Computed values

orthorhombic CoInMoRh<sub>5</sub> (Pmmm)
functional: HSEsol
remark: doubtful
volume: 13.9 Å³/atom